DFT results

LDA gives orthorhombic KBiPb (space group Imma) (remark: doubtful: it includes the strain energy of another functional's geometry) an excess enthalpy over a mechanical mixture of Fd3̄m KBi₂ and Fd3̄m KPb₂ of 2.767 meV atom⁻¹.